First-principles data

- gas-phase reaction Ru(tfac)2 → Ru(tfac) + tfac, tfac: trifluoroacetylacetonato: r2SCAN-D4//PBE0-D3(BJ) (remark: not checked against measurements; a ground state's spin is unsure) bond dissociation enthalpy at 298 K 462.3 kJ/mol
- Mn-substituted (112)[1-10] STGB (Mo site) of C11b MoSi2, 2.44 solute atoms per nm²: DFT (PBEsol) (remark: the functionals differ on the solute's moment) magnetic moment of the Mn solute 0.63 μB
- perovskite SrTiO3, (111) film clamped to the lattice of SrRuO3, space group C2/c, pseudocubic axes a ≤ b ≤ c, single domain at 0 K and fixed strain: DFT-LDA (remark: the same calculation in r2SCAN+rVV10 missed its lab check; a very soft mode makes the permittivity uncertain normal to the film; functionals disagree over twofold along one direction; functionals disagree on whether it's polar; its symmetry isn't settled; omits the quantum motion that keeps real SrTiO3 non-polar) lowest principal static permittivity 530, middle principal static permittivity 1150, highest principal static permittivity 9070
- gaseous IrH2Cl⁻, doublet, anion of: chlorodihydridoiridium: ωB97X-D3(BJ) Ir-H distance (center to ligand) 1.569 Å, Ir-Cl distance 2.374 Å, Cl-Ir-H angle 147 degrees, H-Ir-H angle 66 degrees
- TiHNF(ads) → TiNF(ads) + H(ads) on TiN(100) with mixed N/Ti termination: rev-vdW-DF2 (remark: this method puts whole depositions too far uphill) reaction energy (each species adsorbed separately) 1.26 eV
- AlN with an amorphous structure, reaction Al-N + NH3 → Al-NH2 + H-N of one molecule with one Al-N bond, at one 1.86 Å bond picked for a low product, with the attacked Al bonded to 4 N, and the leaving N to 4 Al at angles of 94°, 101° and 139° to the bond: r2SCAN+rVV10 (remark: a learned potential made the glass; other bonds change too; includes a lasting rearrangement of the glass) zero-point correction to the energy of the molecule beside the bond before it reacts (relative to the free gas and the empty glass) 0.14 eV
- dimerized (100) face of Si0.5Ge0.5 (2×1 reconstruction, every dimer atom singly H-terminated), inhibitor layer of (dimethylamino)trimethylsilane (bound by SiMe3(NMe2) + H* → SiC3H9* + C2H7N), 1.22 nm² cell: r2SCAN+rVV10 (remark: this method missed its lab check on layers' densities and losses; this layer may not form) reaction energy per added molecule (from 0 to 0.8 per nm²) -0.08 eV, reaction energy per added molecule (from 0.8 to 1.6 per nm²) -0.11 eV, reaction energy per added molecule (from 1.6 to 2.4 per nm²) 0.29 eV, reaction energy per added molecule (from 2.4 to 3.3 per nm²) 0.50 eV
- the aqueous cleavage of the Si-N bond of SiF3-NHSiH3 (a cluster model of silicon nitride) by H3PO4, 3 further explicit waters, etchant at 1 mol/L, an alternative to the lowest path found, associative path: r2SCAN-D4/SMD//B3LYP-D4 (remark: this method missed its lab check; rough, as a constrained structure stands in for a saddle; ωB97M-V's Si-N barriers are far below those from measured etch rates) Gibbs energy barrier at 25 °C (largest rise from the reactants or any minimum reached first) 43.7 kJ/mol
- a single Cu adatom on Ru(0001): transition-state theory on r2SCAN+rVV10 (remark: this method missed its lab check on barriers; the program warned about an electronic state; only a scale, as the barrier is under 3 kT) rate per path of hopping in the easiest direction (250 °C) 1.2e+11 s⁻¹, rate per path of hopping in the easiest direction (400 °C) 2.3e+11 s⁻¹
- the gas-phase reaction SiMe3Cl → SiMe3 + Cl: PBE0-D3(BJ) bond dissociation enthalpy at 298 K 481.5 kJ/mol, reaction entropy at 298 K and 1 bar 140 J/(mol K)
- diffusion of the Al self-interstitial in bulk Al3Sc: RPBE+D4 (remark: the same calculation in r2SCAN missed its lab check) migration barrier 0.05 eV
- C (space group Fd-3m), point defect Ir_C, charge -1, atom: C with 3 C at 1.50 Å and 1 Ir at 1.84 Å, 1.8 Å from the defect: r2SCAN ΔSCF (remark: such values missed their lab check) core-level C 1s binding-energy shift (relative to the perfect crystal) -3.39 eV, initial-state part of the C 1s shift (relative to the perfect crystal) -3.07 eV, final-state (screening) part of the C 1s shift (relative to the perfect crystal) -0.32 eV